Calculated properties

Calculations on HfWO4 (space group P21) with GGA-PBE yield a mean bond length at the W site for 7-fold coordination of 2.104 Å.